Simulation summary

monoclinic CaO$_{4}$Sb$_{2}$ (space group #12), atomically thin sheet, 1 monolayer
functional: r²SCAN+rVV10
electron affinity: 1.9 eV

monoclinic AuClTe$_{2}$ (space group #8), (010) surface, 4.0 Å thin film
functional: HSE06 hybrid DFT
remark: doubtful
electron affinity: 5.3 eV

tetragonal H$_{4}$N$_{2}$Sr (space group #141), (110) surface, 7.7 Å thin film
functional: DFT-LDA
electron affinity: 1.8 eV

GeTe, atomically thin sheet
functional: HSE06 hybrid DFT
remark: doubtful
electron affinity: 3.4 eV

rhombohedral BiSbSeTe$_{2}$ (space group #160), atomically thin sheet, 1 monolayer
functional: HSE06 hybrid DFT
remark: doubtful
electron affinity: 4.7 eV

monoclinic Ga$_{2}$S$_{2}$Te (space group #9), (010) surface, 6.9 Å thin film
functional: HSEsol
electron affinity: 4.2 eV

tetragonal AuCl$_{6}$CuRb$_{2}$ (space group #139), (100) surface, 3.5 Å thin film
functional: DFT (PBEsol)
electron affinity: 5.1 eV

Ca$_{2}$I$_{6}$Mn, neutral I-site vacancy (V$_{I}$) in a sheet, 36 atoms/cell
functional: r²SCAN+rVV10
electron affinity: 3.2 eV

monoclinic ordered FrBr$_{0.4}$I$_{0.6}$ (space group #12), (110) surface, 5.1 Å thin film
functional: HSE12
electron affinity: 1.7 eV

orthorhombic FrNa$_{2}$P (space group #59), (100) surface, 9.9 Å thin film
functional: HSE06 hybrid DFT
electron affinity: 2.3 eV

monoclinic ordered In$_{0.2}$Ga$_{0.6}$Al$_{0.2}$P (space group #8), (010) surface, 7.8 Å thin film
functional: HSE06 hybrid DFT
electron affinity: 3.9 eV

GeMgO$_{3}$, (110)-oriented film, ≈8 Å thick, O → S substitution at the outermost O sites
functional: HISS
electron affinity: 4.7 eV

orthorhombic ordered Mg$_{0.5}$Cd$_{0.5}$Te (space group #26), (110) surface, 15.8 Å thin film
functional: DFT (PBEsol)
electron affinity: 3.9 eV

tetragonal CaCl$_{3}$Rb (space group #127), (101) surface, 8.7 Å thin film
functional: DFT-LDA
electron affinity: 2.9 eV

Rb2NiH4, (100) film, about 9 Å thick (on the ordered crystal's own axes)
functional: HLE16
electron affinity: 2.1 eV

orthorhombic GeLi$_{2}$O$_{4}$Zn (space group #31), (110) surface, 8.2 Å thin film
functional: r²SCAN+rVV10
electron affinity: 2.6 eV

S$_{2}$SnZn, substitutional Cu impurity at the Zn site (Cu$_{Zn}$) in a sheet, 1 out of 8
functional: DFT (PBEsol)
remark: doubtful
electron affinity: 5.6 eV

orthorhombic As$_{2}$Cd (space group #33), (110) surface, 9.9 Å thin film
functional: HSE06 hybrid DFT
electron affinity: 3.3 eV

CdPSe2S, sheet
functional: r2SCAN meta-GGA
electron affinity: 4.0 eV

Cd2OS (space group Cmc21), (110) surface, 3.5 Å film
functional: r²SCAN+SOC
electron affinity: 3.8 eV

InS, atomically thin sheet
functional: DFT (PBEsol)
electron affinity: 4.5 eV

KAu3Sn3 (space group Pmmn), (100) surface, 4.7 Å film
functional: HSE06 hybrid DFT
electron affinity: 3.4 eV

ordered Sn$_{0.75}$Ge$_{0.25}$SSe, neutral S on the Se site (S$_{Se}$) (site 3 of 4) in a sheet, 36 atoms/cell
functional: DFT (PBEsol)
electron affinity: 5.5 eV

rhombohedral As$_{2}$Ga$_{5}$N$_{2}$Sb (space group #160), (11-20) surface, 5.6 Å thin film
functional: TM
electron affinity: 4.4 eV

Mg2ZrO4 (space group C2/m), (010) surface, 8.3 Å film
functional: optB86b-vdW
electron affinity: 2.7 eV

monoclinic ordered Sn$_{0.8}$Ge$_{0.2}$S$_{0.2}$Se$_{1.8}$ (space group #8), atomically thin sheet, 2L
functional: optB88-vdW
remark: doubtful
electron affinity: 5.5 eV

tetragonal AgC$_{2}$Rb (space group #123), (110) surface, 18.9 Å thin film
functional: DFT (PBEsol)
electron affinity: 2.7 eV

monoclinic AsCsZn (space group #12), (010) surface, 4.2 Å thin film
functional: TM
electron affinity: 2.7 eV

tetragonal ordered K$_{0.2}$Na$_{0.8}$I (space group #139), (110) surface, 9.8 Å thin film
functional: r2SCAN meta-GGA
electron affinity: 1.6 eV

orthorhombic ordered In$_{0.5}$Al$_{0.5}$P$_{0.5}$As$_{0.5}$ (space group #31), (100) surface, 8.2 Å thin film
functional: r²SCAN+rVV10
electron affinity: 4.0 eV

ordered AlP$_{0.5}$As$_{0.5}$, (110)-oriented film, slab thickness of about 8 Å
functional: optB88-vdW
electron affinity: 4.4 eV

tetragonal BeSb$_{2}$Si (space group #122), (110) surface, 10.2 Å thin film
functional: r2SCAN meta-GGA
electron affinity: 4.7 eV